DFT results

HSE run on amorphous HfO2, interstitial O (remark: this method failed its lab check; a learned potential made the glass) finished: CTL standard deviation across sites, (+1/0), relative to E_VBM = 0.17 eV, CTL standard deviation across sites, (0/-1), relative to E_VBM = 0.26 eV, CTL standard deviation across sites, (-1/-2), relative to E_VBM = 0.17 eV, CTL standard deviation across sites, (0/-2), relative to E_VBM = 0.15 eV
HSE run on a-Si0.4286N0.5714, Ti_Si defect (remark: this method failed its lab check in oxides; a learned potential made the glass) finished: CTL standard deviation across sites, (0/-1), relative to E_VBM = 0.33 eV